Simulation summary

Q: What does r2SCAN give for a neutral Ga vacancy in Zn2Ga2Al3 (P-1) (28-atom cell, from the pure elements)?
A: The E_form is 0.12 eV.

Task: estimate the PBEsol result for hexagonal intermetallic Ba2Sr3Ga5Sn (No. 187).
Answer: unit cell dimension a 5.796 Å and cell parameter along the c axis 10.54 Å

Q: What does LDA give for the (110) surface plane of monoclinic indium gallium aluminum selenide (In2GaAlSe6) (No. 15) (8.7 Å film) (remark: doubtful: it includes the strain energy of another functional's geometry)?
A: The surface energy σ is 0.44 J/m².

Task: estimate the LDA result for monoclinic cadmium tin iodide (CdSn2I6) (No. 12).
Answer: computed band-gap energy 1.58 eV

Task: estimate the MACE-MPA-0 (machine-learned potential) result for Sn replacing Ga (Sn_Ga) (site 2 of 3) in orthorhombic intermetallic Mg2CuGa8 (No. 65) (1 in 24) (remark: doubtful).
Answer: substitutional energy 0.24 eV

Q: What does SCAN+rVV10 give for the (100) surface plane of orthorhombic barium magnesium arsenide (Ba2MgAs2) (No. 36) (9.1 Å film)?
A: The computed minimum direct energy gap is 0.779 eV.

Task: estimate the HISS result for the (100) surface plane of tetragonal intermetallic PdCu8 (No. 139) (11.5 Å film).
Answer: computed band-gap energy 0.00 eV

Q: What does HSE06 give for the (10-11) surface plane of trigonal intermetallic AuAg (No. 164) (9.6 Å film) (remark: doubtful: it includes the strain energy of another functional's geometry)?
A: The surface energy σ is 0.86 J/m².